Simulation summary

crystal, system, method, remark, reaction enthalpy at 298 K [eV]
reaction MoF6(g) + 3 H2O(g) → Mo(s) + 3/2 O2(g) + 6 HF(g), -, CCSD(T) with measured sublimation enthalpies, -, 6.57
reaction Ru(Me-amd)2(CO)2(g) + SiH4(g) → Ru(s) + SiH3N(C(CH3)(NCH3))(CH3)(g) + CH3NHCHCH2(g) + CH2NH(g) + 2 CO(g), "Me-amd: N,N'-dimethylacetamidinate", ωB97M-V with measured sublimation enthalpies, this method missed its lab check, 1.19
reaction IrCp(CO)2(g) + 1/6 (CH3)3CNH2(g) → Ir(s) + CpH(g) + 1/6 CH3CCH(g) + 1/6 HCN(g) + 2 CO(g), -, ωB97M-V with measured sublimation enthalpies, this method missed its lab check, 1.51
reaction 2 TaBr5(g) + 11 Al(CH3)3(g) → Ta2Al(s) + 10 Al(CH3)2Br(g) + 13 CH3(g), -, CCSD(T) with measured sublimation enthalpies and rev-vdW-DF2's formation energy of the solid, -, 16.04
the reaction Rh(CH2CHCHCH2)Cp(g) + 25/2 H2(g) → Rh(s) + 9 CH4(g), -, ωB97M(2) with measured sublimation enthalpies, the same calculation in ωB97M-V missed its lab check, -9.74
the reaction Co(acac)3(g) + AlI3(g) + 15/2 H2(g) → CoAl(s) + 6 CO(g) + 3/2 I2(g) + 9 CH4(g), acac: acetylacetonate, ωB97M-V with measured sublimation enthalpies and rev-vdW-DF2's formation energy of the solid, this method missed its lab check, -0.25
reaction Ru(dmbd)(CO)3(g) + 6 AlH3(N(CH3)3)(g) → RuAl6(s) + dmbd(g) + 6 N(CH3)3(g) + 3 CO(g) + 9 H2(g), "dmbd: 2,3-dimethylbutadiene", ωB97M-V with measured sublimation enthalpies and rev-vdW-DF2's formation energy of the solid, this method missed its lab check, 0.23
the reaction PtCl2(CO)2(g) + 2 SiH3CH3(g) → PtSi(s) + SiCl2(g) + 2 CO(g) + 3 H2(g) + 2 CH3(g), -, ωB97M-V with measured sublimation enthalpies and rev-vdW-DF2's formation energy of the solid, this method missed its lab check, 2.58
reaction 3 Rh(C2H4)2Cp(g) + 4 SiH4(g) → Rh3Si4(s) + 3 CpH(g) + 6 C2H4(g) + 13/2 H2(g), -, CCSD(T) with measured sublimation enthalpies and rev-vdW-DF2's formation energy of the solid, -, -5.43
reaction TaCp(CO)4(g) + 9/2 [Al(CH3)2Cl]2(g) + 5 H2(g) → Al3Ta(s) + 6 Al(CH3)3(g) + CpH(g) + 4 CO(g) + 9 HCl(g), -, ωB97M(2) with measured sublimation enthalpies and rev-vdW-DF2's formation energy of the solid, the same calculation in ωB97M-V missed its lab check, 18.66
reaction Mo((CH3)3CN)2(N(CH3)2)2(g) + Si2H6(g) → MoSi2(s) + (CH3)3CNH2(g) + CH3C(CH2)CH3(g) + 2 CH3NCH2(g) + 2 H2(g) + NH3(g), -, ωB97M-V with measured sublimation enthalpies and rev-vdW-DF2's formation energy of the solid, this method missed its lab check, -2.05
the reaction TiBr4(g) + 2 Si2H6(g) → TiSi2(s) + 2 SiBr2(g) + 6 H2(g), -, ωB97M-V with measured sublimation enthalpies and rev-vdW-DF2's formation energy of the solid, this method missed its lab check, 1.06